DFT results

Task: estimate the HISS result for NbZrW₂C₄ (space group P2/m).
Answer: calculated band gap 0.00 eV

Task: estimate the MACE-MPA-0 (machine-learned potential) result for ordered Cs₀.₅Rb₁.₅MnSb₂ (space group Amm2).
Answer: bulk modulus K 17 GPa

Task: estimate the DFT-r2SCAN result for Ga3Al5Sb7As (space group R3m).
Answer: formation energy from the elements -0.27 eV per atom

Task: estimate the DFT-PBEsol result for Cu3Ag (space group Pmmn) (remark: without LO-TO splitting).
Answer: highest optical phonon frequency at Γ 232 1/cm